Simulation summary

Q: What does r2SCAN give for Ca4MgRh (space group C2/c)?
A: The real part of the relative permittivity at 633 nm is -8.0 and the ε2 at 633 nm is 7.2.